DFT results

Q: What does r2SCAN meta-GGA give for YFe3Al9 intermetallic (C2/m)?
A: The bulk elastic modulus is 111 GPa.

Task: estimate the HSE06 hybrid DFT result for yttrium copper tin sulfide (YCuSnS3) (Ama2).
Answer: calculated direct gap Eg^dir 2.31 eV, calculated energy gap including spin-orbit interaction 2.09 eV and calculated minimum direct band gap with spin-orbit coupling 2.31 eV

Task: estimate the HSE06 + SOC result for Cu3AsO4 (P-43m).
Answer: electron band mass 0.36 m₀

Q: What does r2SCAN meta-GGA give for ScFeRhIr intermetallic (F-43m)?
A: The volume-specific absorption cross-section σ_abs/V of a small sphere in H₂O (400–700 nm) is 13 μm²/μm³ and the volume-specific absorption cross-section σ_abs/V of a small sphere in H₂O (700–1350 nm) is 4.1 μm²/μm³.

Q: What does r2SCAN meta-GGA give for Ra2CaPuO6 (C2/m)?
A: The electron effective mass me* along the a direction is 26 m₀ and the me* along b is 46 m₀.

Q: What does r2SCAN + SOC give for potassium copper thorium selenide (KCuThSe3) (Cmcm)?
A: The valence-band spin splitting is 0.00 meV, the spin-splitting coefficient αVB is 0.00 eV Å, the conduction-band spin splitting is 0.00 meV and the spin-splitting strength α in the conduction band is 0.00 eV Å.

Q: What does r2SCAN meta-GGA give for strontium cobalt iridium phosphide (SrCoIrP2) (I-4m2)?
A: The Im ε_inter at ħω = 0.5 eV is 19, the Im ε_inter at ħω = 0.75 eV is 15, the Im ε_inter at ħω = 1 eV is 20, the Im ε_inter at ħω = 1.25 eV is 19, the Im ε_inter at ħω = 1.5 eV is 17 and the Im ε_inter at ħω = 2 eV is 12.

Task: estimate the r2SCAN meta-GGA result for Tl2GeBr2F2 (I4/mmm).
Answer: formation energy -1.39 eV/atom

Q: What does r2SCAN meta-GGA give for HoRhSn intermetallic (P-62m)?
A: The mean net atomic charge of Ho from Bader analysis is 1.57 e, the mean net atomic charge of Rh from Bader analysis is -1.36 e and the mean net atomic charge of Sn from Bader analysis is -0.20 e.

Q: What does r2SCAN meta-GGA give for TaNb4V intermetallic (P4/mmm)?
A: The Fermi-level DOS including spin-orbit effects is 1.23 per eV per atom and the atomization energy per atom with SOC is 6.24 eV/atom.

Task: estimate the r2SCAN meta-GGA result for lithium tantalum oxide (LiTaO3) (P-1).
Answer: me* (17° from c*) 2.8 m₀, electron effective mass me* at 7° to [110] 5.2 m₀ and electron effective mass me* at 17° to [1−10] 16 m₀

Task: estimate the HSE06 hybrid DFT result for Sc3SbO7 (C222_1).
Answer: calculated energy band gap 5.22 eV

Task: estimate the r2SCAN+rVV10 result for Ag2CdGeTe3Se (Cm).
Answer: energy separation ΔE to the next valence band 0.01 eV

Task: estimate the r2SCAN+rVV10 result for mercury beryllium telluride (Hg3BeTe4) (I-42m).
Answer: 5d-projected electron count per Hg site in the occupied bands 10, occupied Hg 5d band center relative to the valence band maximum -7.02 eV, 5s-projected electron count per Te site in the occupied bands 1.8, occupied Te 5s band center relative to the valence band maximum -11.34 eV, 5p-projected electron count per Te site in the occupied bands 4.7 and occupied Te 5p band center relative to the valence band maximum -2.56 eV

Q: What does r2SCAN meta-GGA give for lanthanum rhodium germanide (La2Rh3Ge) (R-3m)?
A: The nearest-neighbour Rh–Ge distance is 2.60 Å and the nearest-neighbour La–Rh distance is 2.93 Å.

Q: What does r2SCAN meta-GGA give for CsPbBO3 (P2_13)?
A: The energy above the hull (EAH) is 4 meV atom⁻¹, the E_coh is 5.07 eV/atom, the density ρ is 5.14 g/cm^3 and the heat of formation with spin-orbit effects included is -1.993 eV/atom.

Q: What does r2SCAN+rVV10 give for CuSbTe2 (Pnma)?
A: The shear modulus is 22.1 GPa, the E is 56.1 GPa, the Poisson ratio is 0.27, the density ρ is 6.40 g/cm^3, the bulk modulus under hydrostatic loading is 41.1 GPa and the A^U is 0.18.

Q: What does r2SCAN+U give for lithium calcium neptunium oxide (LiCaNp2O8) (Cm)?
A: The opposite-spin valence band edge below the VBM is 0.10 eV and the CBM offset between the two spin channels is 0.02 eV.

Q: What does r2SCAN meta-GGA give for AgZnAl intermetallic (Imm2)?
A: The zz component of the Al electric-field-gradient tensor in its principal axis system is -1.45 ×10²¹ V/m², the quadrupole asymmetry parameter for aluminum is 0.47, the modulus of the aluminum nuclear quadrupole coupling e²Qq/h is 5.12 MHz and the position of the highest-frequency peak in the aluminum NQR spectrum is 1.48 MHz.

Q: What does r2SCAN meta-GGA give for VPt7 intermetallic (I4/mmm)?
A: The formation energy is -0.30 eV/atom.

Task: estimate the r2SCAN+U result for Mn11Fe(PO4)12 (Pm).
Answer: zz component of the Fe electric-field-gradient tensor in its principal axis system -7.80 ×10²¹ V/m² and quadrupole asymmetry parameter for iron 0.97

Q: What does r2SCAN meta-GGA give for Y3Ni2 intermetallic (R-3)?
A: The shortest Ni–Ni distance is 2.48 Å and the nearest-neighbour Y–Ni distance is 2.78 Å.

Task: estimate the r2SCAN meta-GGA result for Y2CH2 (P-3m1).
Answer: shear modulus 70.7 GPa, E 171 GPa, Poisson ratio 0.21, density ρ 4.56 g/cm^3, bulk modulus under hydrostatic loading 98.5 GPa and A^U 0.07

Task: estimate the r2SCAN meta-GGA result for Co8Pt intermetallic (I4/mmm).
Answer: Fermi-level DOS including spin-orbit effects 0.73 per eV per atom and atomization energy per atom with SOC 4.70 eV/atom

Q: What does r2SCAN meta-GGA give for WMnIr2 intermetallic (I4/mmm)?
A: The ρλ product along the least favorable axis is 13.5 ×10⁻¹⁶ Ω m².

Task: estimate the r2SCAN meta-GGA result for Nb2CuAl3 (P63/mmc).
Answer: formation energy -0.48 eV/atom

Task: estimate the r2SCAN meta-GGA result for LaMg9Pt2 (I41/amd).
Answer: unscreened plasma frequency 2.83 eV, rms electron group velocity at EF 3.35 ×10⁵ m/s, electrical resistivity times electron MFP 23.3 ×10⁻¹⁶ Ω m², lowest plasma frequency ωp 2.49 eV, ωp,max 2.98 eV and resistivity × MFP along the best axis 21.4 ×10⁻¹⁶ Ω m²

Q: What does HSE06 hybrid DFT give for RhGeO4 (I41md)?
A: The calculated direct gap Eg^dir is 0.86 eV.

Q: What does r2SCAN+rVV10 give for C10H15CaNO9P2 (P-1)?
A: The electron effective mass me* (4° off the b-axis) is 2.1 m₀ and the effective mass of conduction electrons along a direction inclined 8° to the reciprocal lattice vector a* is 15 m₀.

Task: estimate the r2SCAN meta-GGA result for hafnium nitride (Hf4N3) (R3m).
Answer: nearest-neighbour Hf–N distance 2.21 Å

Q: What does r2SCAN meta-GGA give for Sc4IrAu2 intermetallic (R-3m)?
A: The ρλ product along the least favorable axis is 17.7 ×10⁻¹⁶ Ω m².

Q: What does r2SCAN+U give for NaNiP3O9 (R3)?
A: The magnetization is 0.12 T.